## Ba₂MnO₆Ti (#123)
SevenNet-l3i5 (machine-learned potential) results
remark: not the ground state; without LO-TO splitting
maximum zone-center phonon frequency (no LO-TO splitting): 587 cm^-1

## AsIn₅P₄ (#160)
GFN1-xTB (tight binding) results
remark: without LO-TO splitting
maximum zone-center phonon frequency (no LO-TO splitting): 349 cm^-1